Within r²SCAN, the Zr-In-Al compound Zr5In4Al in P4/mmm, No. 123 is found to have a number of electrons in occupied 3p states per Al atom of 2.2 and a normalized first moment of the occupied Al 3p projected density of states about EF of -2.57 eV.